Crystal  Space group  Functional  Result
triclinic Mo$_{2}$Er$_{2}$O$_{7}$  P1, #1  r2SCAN+U  degree of cancellation of the positive thermal expansivity contribution by negative-γ phonon modes at room temperature (Hubbard-corrected r2SCAN) 32 %; average linear thermal expansion coefficient at room temperature from r2SCAN+U in the full quasi-harmonic approximation 3.6 ppm/°C
La2MnTiO6  P21/c  r2SCAN+U  degree of cancellation of the positive thermal expansivity contribution by negative-γ phonon modes at room temperature (Hubbard-corrected r2SCAN) 0.00 %; average linear thermal expansion coefficient at room temperature from r2SCAN+U in the full quasi-harmonic approximation 8.8 ppm/°C
orthorhombic TiAlFeO$_{5}$  Cmc2$_{1}$, #36  r2SCAN+U  degree of cancellation of the positive thermal expansivity contribution by negative-γ phonon modes at room temperature (Hubbard-corrected r2SCAN) 0.00 %; average linear thermal expansion coefficient at room temperature from r2SCAN+U in the full quasi-harmonic approximation 5.6 ppm/°C
Mo2Si2O7  P21/c  r2SCAN+U  degree of cancellation of the positive thermal expansivity contribution by negative-γ phonon modes at room temperature (Hubbard-corrected r2SCAN) 21 %; average linear thermal expansion coefficient at room temperature from r2SCAN+U in the full quasi-harmonic approximation 2.3 ppm/°C; adiabatic-to-isothermal elastic relaxation strength at room temperature calculated with r2SCAN+U 0.99 parts per thousand
triclinic Mn$_{4}$CaO$_{5}$  P$\bar{1}$, #2  r2SCAN+U  degree of cancellation of the positive thermal expansivity contribution by negative-γ phonon modes at room temperature (Hubbard-corrected r2SCAN) 0.00 %; average linear thermal expansion coefficient at room temperature from r2SCAN+U in the full quasi-harmonic approximation 14.3 ppm/°C